Calculated properties

Q: What does r2SCAN+rVV10 give for one HCl molecule in reduced-density amorphous SiO2 (at the bottleneck of one simulation cell, within a ring of 9 Si and 9 O, centered 2.72 Å from the nearest atom of the unperturbed glass, shortest contact H···O 2.71 Å) (remark: not checked against measurements; the glass is a bond-switching model; the top is approximate, as no saddle converged)?
A: The permeation activation energy E_P (maximum along the most favorable pathway through the glass, measured from the free gas) is -0.13 eV, the diffusion energy barrier ΔE_diff (top of the easiest pathway through the glass, with the lowest-energy site as zero) is 0.27 eV and the zero-point energy (ZPE) correction to the energy barrier for permeation is 0.04 eV.

Q: What does rev-vdW-DF2 on r2SCAN+rVV10 geometries give for one HF molecule in organosilicate glass (SiCOH) with two methyl groups to three Si (modelled as Si27C18O45H54) (remark: not checked against measurements; the glass is a bond-switching model; in some cells what the saddle joins is unconfirmed, or a lower path may be missing, or the top is approximate, as no saddle converged, or the gas only turns or shifts at the saddle, or one of the path's saddles is unconfirmed, so the barrier may be too low)?
A: The median of E_TS − E_gas for permeation over 5 cells (TS: highest point of the easiest path through the glass, gas: free-gas reference state) is -0.15 eV and the migration barrier from the lowest-energy site to the highest saddle point on the most favorable path through the glass, median across 5 simulation cells is 0.41 eV.